Simulation summary

At the r²SCAN+rVV10 level, the etch step (*NH)2(*O)SiF + HF(g) + NH3(g) → (*NH)2SiF2 + *OH + NH3(g) (HF breaking the Si-O back bond, with NH3 as the proton's relay; NH in place of two of the site's O neighbours) on (101)-oriented α-cristobalite SiO2 with 4.9 single surface silanol groups per square nanometer (1.63 nm² cell) (remark: the saddle covers only a later part of the step) shows a Si-F distance at the transition state (a bond that the reaction forms) of 2.61 Å, a N-H distance at the transition state (a bond that the reaction forms) of 1.03 Å, a O-H distance at the transition state (a bond that the reaction forms) of 2.05 Å, a F-H distance at the transition state (a bond that the reaction breaks) of 5.74 Å, a N-H distance at the transition state (a bond that the reaction breaks) of 1.03 Å and a Si-O distance at the transition state (a bond that the reaction breaks) of 1.67 Å.
At the r²SCAN+rVV10 level, the etch step (*Ge)SiH2(OH) + HF(g) → *GeH + SiH2F(OH)(g) (HF breaking the last Si-Ge back bond) on H-Ge(111) surface with each top Ge atom singly terminated (1.25 nm² cell) shows a Si-F distance at the transition state (a bond that the reaction forms) of 1.91 Å, a Ge-H distance at the transition state (a bond that the reaction forms) of 1.85 Å, a F-H distance at the transition state (a bond that the reaction breaks) of 1.17 Å, a Si-Ge distance at the transition state (a bond that the reaction breaks) of 2.66 Å and a lower bound on the transition state's imaginary frequency of 877 cm-1.